Computed values

bare Cu(111), reaction Ru(EtCp)2 → C14H17Ru* + H* (by C-H scission; Ru(EtCp)2 = bis(ethylcyclopentadienyl)ruthenium) at a full inhibitor layer of 1,2-ethanedithiol (bound by ethanedithiol → C2H5S2* + ½ H2; 6.1 per nm²), 1.48 nm² cell | r2SCAN+rVV10 (remark: not checked against measurements; a surface atom is drawn up, over an unknown barrier; from a constrained structure, not a true saddle) | ETS relative to the separated reactants: 2.28 eV | surface reaction barrier starting from the adsorbed state: 3.02 eV | inhibitor-induced shift in transition-state energy (inhibited minus uninhibited surface, each at its best site): 2.32 eV
clean (0001) surface of ruthenium, reaction Ir(acac)3 → C15H20IrO6* + H* (by C-H scission; Ir(acac)3 = tris(acetylacetonato)iridium), 1.57 nm² cell, gas at 10 Pa | transition-state theory on optB88-vdW//r2SCAN+rVV10 (remark: r2SCAN+rVV10 missed its lab check on sticking probabilities) | log kb (base 10, backward reaction, s⁻¹) at 250 °C: 5.5 | log10 of the reactive sticking coefficient at 250 °C: 0.0
clean (110) surface of tungsten, reaction HfCl4 → HfCl3* + Cl* at a full inhibitor layer of butylsilane (bound by SiH3(nBu) → SiC4H11* + ½ H2; 4.7 per nm²), 1.48 nm² cell, gas at 10 Pa | transition-state theory on rev-vdW-DF2//r2SCAN+rVV10 (remark: not checked against measurements; from a constrained structure, not a true saddle; other bonds change too; the top may be a constrained point on the way into the layer; with estimated vibrations) | kB T² d ln k/dT for the reaction from the adsorbed state at 250 °C: 1.55 eV | decadic logarithm of the rate coefficient in s⁻¹ for reaction out of the adsorbed state at 250 °C: -3.3 | log kb (base 10, backward reaction, s⁻¹) at 250 °C: 4.9 | lg(rf / s⁻¹) per site, reverse reaction excluded, T = 250 °C: -13.8
a-HfO2 (6.7 OH/nm²), (cyclopentadienyl)trimethoxohafnium adsorbed on a full inhibitor layer of acetic acid (bound by AcOH + OH* → C2H3O2* + H2O; 6.7 per nm²), less one molecule per cell,, 1.19 nm² cell, gas at 10 Pa | transition-state theory on optB88-vdW//r2SCAN+rVV10 (remark: not checked against measurements; one patch of a glass that a learned potential made; with estimated vibrations) | log10 of the equilibrium fractional coverage of the molecular (non-dissociated) precursor state at 250 °C, ignoring its reactions: -6.0
clean (100) surface of TiN, tris(acetylacetonato)iridium adsorbed, 1.78 nm² cell | optB88-vdW//r2SCAN+rVV10 (remark: not checked against measurements; the adsorbed molecule has a nearly broken bond) | molecular adsorption energy (negative if bound): -3.55 eV
a-SiO2 (4.1 OH/nm²), reaction CoCp(CO)2 → Co(C5H5)(CO)* + CO (CoCp(CO)2 = dicarbonyl(cyclopentadienyl)cobalt) at a full inhibitor layer of acetic acid (bound by AcOH + OH* → C2H3O2* + H2O; 3.4 per nm²), less one molecule per cell,, 1.45 nm² cell, gas at 10 Pa | transition-state theory on optB88-vdW//r2SCAN+rVV10 (remark: not checked against measurements; a higher saddle may lie on the way; no saddle was found; one patch of a glass that a learned potential made; the products lie above the transition state; the slab has a lower form; with estimated vibrations) | lg(r_net / s⁻¹) per site, competing pathways excluded, T = 150 °C: -15.2 | lg(r_net / s⁻¹) per site, competing pathways excluded, T = 250 °C: -12.0 | lg(r_net / s⁻¹) per site, competing pathways excluded, T = 350 °C: -9.9